Simulation summary

Q: What does r2SCAN give for thallium indium selenide (R3m)?
A: The a-axis length is 4.033 Å, the unit-cell parameter c is 23.23 Å, the ρ is 7.265 g/cm3 and the ⟨dNN⟩ is 2.908 Å.
In the lab, TlInSe2 (tetragonal, I4/mcm) shows a density of 7.18 g/cm³ (single crystal, 293 K).

Task: estimate the r²SCAN+D3(BJ) result for Al2Se5 (C2/m) (-3% uniaxial strain along [010]).
Answer: a-axis length 12.82 Å, b lattice parameter 3.661 Å, unit-cell parameter c 9.143 Å, ρ 4.340 g/cm3, ⟨dNN⟩ 2.403 Å and minimum distance from Se to its nearest neighbors 2.333 Å

Task: estimate the r2SCAN result for AgGaCl3Br (P1).
Answer: a-axis length 5.863 Å, b lattice parameter 5.883 Å, unit-cell parameter c 6.554 Å, ρ 3.354 g/cm3 and ⟨dNN⟩ 2.286 Å

Task: estimate the r2SCAN result for Ti3NbC2N2 (Cmmm).
Answer: a-axis length 6.118 Å, b lattice parameter 8.639 Å, unit-cell parameter c 3.060 Å, ρ 5.924 g/cm3 and ⟨dNN⟩ 2.149 Å

Q: What does HSE06 give for BaSr2Pb3S6 (C2/m)?
A: The a-axis length is 7.448 Å, the b lattice parameter is 12.89 Å, the unit-cell parameter c is 7.435 Å, the ρ is 5.559 g/cm3, the ⟨dNN⟩ is 2.972 Å and the interaxial angle β in the conventional cell is 109.5 °.

Task: estimate the HSE06 result for AlBiO3 (C2/m) (+2% biaxial strain in the (001) plane).
Answer: a-axis length 9.862 Å, b lattice parameter 3.968 Å, unit-cell parameter c 6.449 Å, ρ 7.548 g/cm3, ⟨dNN⟩ 1.921 Å and minimum distance from O to its nearest neighbors 1.844 Å
Experiment gives unstrained AlBiO3 (perovskite, R3c) a density of 8.201 g/cm³ (from unit-cell volume).

Q: What does r2SCAN give for TiTa2Mo (Immm)?
A: The a-axis length is 3.247 Å, the b lattice parameter is 4.626 Å, the unit-cell parameter c is 9.117 Å, the ρ is 12.26 g/cm3, the ⟨dNN⟩ is 2.726 Å and the average distance from Mo to its 8 nearest neighbors is 2.759 Å.

Q: What does r2SCAN give for ZrZnAl2 (P4/mmm)?
A: The a-axis length is 4.077 Å, the unit-cell parameter c is 4.023 Å, the ρ is 5.229 g/cm3, the ⟨dNN⟩ is 2.864 Å and the average distance from Al to its 12 nearest neighbors is 2.870 Å.

Q: What does r2SCAN give for Sr5AsP7 (Cm)?
A: The a-axis length is 7.291 Å, the b lattice parameter is 12.49 Å, the unit-cell parameter c is 7.883 Å, the ρ is 3.550 g/cm3, the ⟨dNN⟩ is 2.528 Å and the interaxial angle β in the conventional cell is 108.1 °.

Q: What does r2SCAN give for CaHN (I4mm)?
A: The a-axis length is 3.522 Å, the unit-cell parameter c is 5.658 Å, the ρ is 2.607 g/cm3, the ⟨dNN⟩ is 1.451 Å and the average distance from Ca to its 10 nearest neighbors is 2.498 Å.

Q: What does HSE06 give for Cs5CuSbAs (R3m)?
A: The a-axis length is 6.384 Å, the unit-cell parameter c is 28.99 Å, the ρ is 4.503 g/cm3 and the ⟨dNN⟩ is 3.262 Å.

Task: estimate the HSE06+D3 result for CdI2-type silicon(IV) sulfide (P-3m1) (+1% uniaxial strain along [11-20]).
Answer: a-axis length 3.261 Å, unit-cell parameter c 5.960 Å, ρ 2.774 g/cm3, ⟨dNN⟩ 2.281 Å, minimum distance from S to its nearest neighbors 2.281 Å and first-shell S bond distance (max.) 2.298 Å
Experimentally, unstrained SiS2 (orthorhombic, Ibam) has a density of 2.04 g/cm³.